DFT results

crystal; symmetry; case; theory; calculated band gap [eV]
HfTi5Te18; P1; -; HSE12s; 0.0
AuAgIn(110) surface; I4mm; 9.0 Å film; OFR2; 0.0